Calculated properties

α-Ga2O3 (R-3c) with Hf on 6.25% of the Ga sites (2.6×10²¹ cm⁻³) (periodic array of neutral dopants, at the undoped r2SCAN lattice, no spin-orbit coupling) was studied in r2SCAN (remark: not checked against measurements), where its host-core-aligned shift of the valence band maximum (VBM) with doping equals -0.132 eV, its fraction of spectral weight preserved at the valence band edge equals 93 %, its VBM weight on Hf equals 0.3 %, its dopant-induced CB edge shift (host-core reference) equals 0.102 eV, its unfolded spectral weight of the conduction band minimum equals 96 % and its Hf share of the CB edge equals 1.3 %.

Within TASK on r2SCAN geometries, AlAs (F-43m) with Mg replacing 1.56% of the Al atoms (3.4×10²⁰ cm⁻³) (periodic dopants in charge state q = 0, undoped lattice parameters from r2SCAN, w/o SOC) (remark: not checked against measurements) is found to have a host-core-aligned shift of the valence band maximum (VBM) with doping of 0.058 eV, a fraction of spectral weight preserved at the valence band edge of 90 %, a VBM weight on Mg of 0.6 %, a dopant-induced CB edge shift (host-core reference) of 0.026 eV, an unfolded spectral weight of the conduction band minimum of 99 % and a Mg share of the CB edge of 0.2 %.

substitutionally Ta-doped Zn$_2$SnO$_4$ (P$_{4122}$) (12.5% of Sn sites, 1.5×10²¹ cm⁻³) (periodic dopants in charge state q = 0, undoped lattice parameters from r2SCAN, w/o SOC) was studied in LAK on r2SCAN geometries (remark: not checked against measurements), where its host-core-aligned shift of the valence band maximum (VBM) with doping equals -0.075 eV, its fraction of spectral weight preserved at the valence band edge equals 97 %, its VBM weight on Ta equals 0.1 %, its dopant-induced CB edge shift (host-core reference) equals 0.080 eV, its unfolded spectral weight of the conduction band minimum equals 97 % and its Ta share of the CB edge equals 1.0 %.

Within LAK on r2SCAN geometries, S-substituted GaP (F-43m, P-site dopant fraction 6.25%, dopant concentration 1.5×10²¹ cm⁻³) (periodic dopants in charge state q = 0, undoped lattice parameters from r2SCAN, w/o SOC) (remark: not checked against measurements) is found to have a host-core-aligned shift of the valence band maximum (VBM) with doping of -0.134 eV, a fraction of spectral weight preserved at the valence band edge of 96 %, a VBM weight on S of 2.5 %, a dopant-induced CB edge shift (host-core reference) of -0.097 eV, an unfolded spectral weight of the conduction band minimum of 85 % and a S share of the CB edge of 5.7 %.

Within LAK on r2SCAN geometries, InSb (F-43m) with Mg replacing 6.25% of the In atoms (9.0×10²⁰ cm⁻³) (periodic dopant array, charge state q = 0, cell fixed to the undoped r2SCAN+rVV10 lattice, no SOC) (remark: not checked against measurements) is found to have a host-core-aligned shift of the valence band maximum (VBM) with doping of 0.052 eV, a fraction of spectral weight preserved at the valence band edge of 99 %, a VBM weight on Mg of 0.4 %, a dopant-induced CB edge shift (host-core reference) of 0.179 eV, an unfolded spectral weight of the conduction band minimum of 95 % and a Mg share of the CB edge of 0.8 %.

Within LAK on r2SCAN geometries, AlSb (F-43m) with S replacing 1.56% of the Sb atoms (2.7×10²⁰ cm⁻³) (periodic dopant array, charge state q = 0, cell fixed to the undoped r2SCAN+rVV10 lattice, no SOC) (remark: not checked against measurements; its carriers are neither clearly free nor bound) is found to have a host-core-aligned shift of the valence band maximum (VBM) with doping of -0.023 eV, a fraction of spectral weight preserved at the valence band edge of 97 % and a VBM weight on S of 0.2 %.

Within LAK on r2SCAN geometries, rutile GeO2 (P42/mnm) with Zr on 4.17% of the Ge sites (1.5×10²¹ cm⁻³) (periodic array of neutral dopants, at the undoped r2SCAN lattice, no spin-orbit coupling) (remark: not checked against measurements) is found to have a host-core-aligned shift of the valence band maximum (VBM) with doping of -0.010 eV, a fraction of spectral weight preserved at the valence band edge of 98 %, a VBM weight on Zr of 0.1 %, a dopant-induced CB edge shift (host-core reference) of 0.230 eV, an unfolded spectral weight of the conduction band minimum of 92 % and a Zr share of the CB edge of 0.4 %.

iodine-doped cubic ZnS (space group F-43m), 6.25% S-site substitution, 1.6×10²¹ cm⁻³ (periodic dopants in charge state q = 0, undoped lattice parameters from r2SCAN, w/o SOC) was studied in LAK on r2SCAN geometries (remark: not checked against measurements), where its host-core-aligned shift of the valence band maximum (VBM) with doping equals -0.029 eV, its fraction of spectral weight preserved at the valence band edge equals 95 %, its VBM weight on I equals 5.5 %, its dopant-induced CB edge shift (host-core reference) equals -0.136 eV, its unfolded spectral weight of the conduction band minimum equals 69 % and its I share of the CB edge equals 0.4 %.

HfS2 (P-3m1) with Re on 11.1% of the Hf sites (1.7×10²¹ cm⁻³) (bulk layered crystal, periodic array of neutral dopants, at the undoped r2SCAN+rVV10 lattice, no spin-orbit coupling) was studied in LAK on r2SCAN+rVV10 geometries (remark: not checked against measurements), where its host-core-aligned shift of the valence band maximum (VBM) with doping equals 0.001 eV, its fraction of spectral weight preserved at the valence band edge equals 98 %, its VBM weight on Re equals 0.4 %, its exchange splitting of the valence band maximum (minority minus majority spin) equals 0.025 eV, its dopant-induced CB edge shift (host-core reference) equals 0.022 eV and its unfolded spectral weight of the conduction band minimum equals 76 %.